Calculated properties

PET-OMat-S+D3(BJ) (machine-learned potential) run on Sb4SeTe5 (space group Cm), at 2 GPa finished: atomic volume = 28.6 Å^3/atom